First-principles data

orthorhombic AlB$_4$Ta (space group Pmmm, no. 47) was studied in revPBE, where its density of states N(E) averaged over approximately E$_F$ ± 0.2 eV equals 0.203 states/eV per atom.
Within DFT (PBEsol), rock-salt NaCl (space group Fm-3m) is found to have a density of 2.206 g/cm³, an average nearest-neighbor distance ⟨d$_{NN}$⟩ of 2.802 Å, a lattice parameter along the a axis of 5.603 Å and an avg. NN distance at the Cl site (6 neighbors) of 2.802 Å. As measured, it has a density of 2.18 g/cm³ (rock salt, 298 K, approximate) and a = 5.64 Å (cubic).